DFT results

## CoPd in No. 156
DFT (PBE) results
remark: doubtful: it includes the strain energy of another functional's geometry
ΔEf: 0.09 eV per atom

## MoTa2VO8 in Cm, +1% biaxial strain in the (001) plane
DFT (PBE) results
longest Mo bond length in the first coordination shell: 1.792 Å
relative change in the (001) interplanar spacing: -1.201 %